First-principles data

CsRu2As2 (cesium ruthenium arsenide) [I4/mmm], (101) face, 7.7 Å film; DFT-HSE06; computed Eg 0.00 eV
BaRh2B2 (barium rhodium boride) [I4/mmm], (101) face, 3.7 Å film; DFT-PBEsol; computed Eg 0.00 eV
ZrCoSi (zirconium cobalt silicide) [Pnma], (100) face, 9.6 Å film; r2SCAN+rVV10; computed Eg 0.00 eV
Au-Ag compound Au8Ag [I4/mmm]; DFT (LDA); computed Eg 0.00 eV
AlNbO4 (aluminum niobium oxide) [C2/c], (010) face, 10.1 Å film; LAK; computed Eg 3.45 eV
ZrTiSe4 (zirconium titanium selenide), 2D sheet; HSEsol; computed Eg 0.52 eV
Au-Cu compound Au2Cu, (001)-cut slab, about 11 Å thick, with Ag for the outermost Au; DFT-HSE06; computed Eg 0.00 eV
TiNb3CN3(11-20) surface [R3m], 7.7 Å film; HSE03; computed Eg 0.00 eV
Mg-Pt-Al compound Mg5Pt6Al [Immm], (001) face, 12.4 Å film; DFT-r2SCAN; computed Eg 0.00 eV
Zr-V-Fe-W compound Zr4V3Fe3W2 [R-3m]; DFT-PBEsol; computed Eg 0.00 eV
In2PAs [P4/mmm], (110) surface, 11.1 Å film; DFT-HSE06; computed Eg 0.00 eV
BSe [Fmm2], 2D sheet, 3 layers; HSE06+D3; computed Eg 3.13 eV